Computed values

Calculations on Mg2PSb3 [Cmc21] with PBEsol (remark: doubtful: the gap is so narrow that the bands may be crossed or inverted) yield a computed bandgap energy of 0.1 eV.

Calculations on NbRu3VW [P4mm] with PET-MAD-S 1.6 (machine-learned potential) (remark: without LO-TO splitting) yield a highest optical phonon frequency at Γ of 280 cm-1.

Calculations on Ag3BiNaRb2Sb [R3m] with PBEsol yield a computed minimum direct energy gap of 1.094 eV.

With LC-ωPBE, we obtain for HNa2PSe4 [P1] (lattice parameters set to Cu2HPSe4 values) a computed bandgap energy of 7.3 eV.

Calculations on GaNaTe2 [I4/mcm] with PET-MAD-S 1.6 (machine-learned potential) yield a bulk modulus K of 25 GPa.

Calculations on Al3Y3AgCuCd [P-6] with r2SCAN yield a volume per atom of 21 Å^3/atom.

With rMS-RPBEl, we obtain for Hf4NbCrN6 [Amm2] (remark: doubtful: it includes the strain energy of another functional's geometry) a formation energy from the elements of -1.2 eV atom⁻¹.

With PBEsol, we obtain for AlGeHf [Cmcm] (+1.5% equibiaxial strain in (001), other strain components zero) a computed bandgap energy of 0.0 eV.